First-principles data

With DFT-r2SCAN, we obtain for Si3Ge (P-4m2) with O on 6.25% of the Ge sites (7.5×10²⁰ cm⁻³) (ordered alloy, periodic array of neutral dopants, at the undoped r2SCAN lattice, site symmetry mm2, no spin-orbit coupling) (remark: not checked against measurements) an electron–dopant scattering potential (rms matrix element × cell volume) for states 0.57 Å⁻¹ apart and 0.21 eV from the band edge of 8 eV Å³.
With DFT-r2SCAN, we obtain for crystalline Si₃Ge (P-4m2) with 1.9×10²⁰ cm⁻³ of Bi impurities at 1.56% Ge-site occupancy (long-range-ordered alloy, regularly spaced neutral dopants, constrained to the pristine r2SCAN cell, no SO coupling) (remark: not checked against measurements) an electron–dopant scattering potential (rms matrix element × cell volume) for states 0.40 Å⁻¹ apart and 0.20 eV from the band edge of 88 eV Å³.